DFT results

When a trivalent silicon defect bonded to three oxygen atoms near the SiO2/Si(001) interface in model 2 (2.6 Å into the amorphous SiO2 from interface 1, total charge 0, reaction: Si• + NH3 → Si-NH2 + H) is calculated with r²SCAN (remark: one path at one site in one model; the released atom ends up bonded, not free; an end point may not be fully relaxed; not checked against measurements), the initial-state energy relative to the isolated neutral dangling bond and gas-phase NH3 is 0.29 eV. When a Si dangling bond (backed by two O and one Si) near the interface of SiO2 on Si0.75Ge0.25(110) strained to Si (1.4 Å into the amorphous SiO2 from interface 1, total charge 0, reaction: Si• + NH3 → Si-NH2 + H) is calculated with HISS (remark: one path at one site in one model; the released atom ends up bonded, not free; an end point may not be fully relaxed; not checked against measurements), the initial-state energy relative to the isolated neutral dangling bond and gas-phase NH3 is 0.38 eV.